{"formula": "CdTe", "sg": "F-43m", "case": "coherent (111) twin boundary, a rotation twin, under 3% tensile strain along the plane's normal, counting the work against that constant stress, repeated every 35 Å", "xc": "r2SCAN", "remark": "not checked against measurements; a shift away from the gap comes only from the repetition", "calculated bandgap narrowing [eV]": -0.003, "ΔEv relative to the perfect crystal [eV]": 0.002, "CBM shift relative to the perfect crystal [eV]": 0.005}